First-principles data

PBEsol ΔSCF on r2SCAN+rVV10 geometries run on OH-terminated α-cristobalite SiO₂(101) bearing 4.9 single Si–OH groups per square nanometer, C atom (in C2H7AlN; bonded to 3 H and C) of the adsorbed product of the step O-AlEt2* + NH3 → O-AlEt(NH2)* + C2H6 (earlier: AlEt3 monomer binds at O-H and loses Et as C2H6), coverage = 0.61/nm2 (remark: its lab check passed, but had no case like this; the product may have lower forms) finished: binding energy Eb of the carbon 1s level with respect to the vacuum level of the surface without adsorbates (calibrated to one measured line) = 289.76 eV